Computed values

| Crystal | Symmetry | Method | Remark | Mixing enthalpy with respect to P4/nmm PbO and P4/nmm SrO [meV/atom] |
|---|---|---|---|---|
| SrPb3O4 | I4mm, no. 107 | DFT-HSE06 | doubtful: it includes the strain energy of another functional's geometry | 4.630 |
| Sr3PbO4 | I4mm, no. 107 | SCAN | doubtful: it includes the strain energy of another functional's geometry | -15.33 |